DFT results

V_N near the interfaces of Si3N4 on polar-terminated Al0.25Ga0.75N, amorphous Si3N4 on Al0.25Ga0.75N(0001) (metal polarity), interface 1, 5.0 Å into the Si3N4, Si coordination 3
functional: DFT-HSE06
remark: one site in one model; a metastable level; the glass itself may hold the carrier; includes a wider rearrangement of the stack; the carrier is trapped on other atoms nearby; this method missed its lab check
transition level above valence band of Al0.25Ga0.75N (+2/+1): 0.78 eV
transition level below conduction band of Al0.25Ga0.75N (+2/+1): 2.94 eV
transition level above valence band of amorphous Si3N4 (+2/+1): 0.24 eV
transition level below conduction band of amorphous Si3N4 (+2/+1): 4.20 eV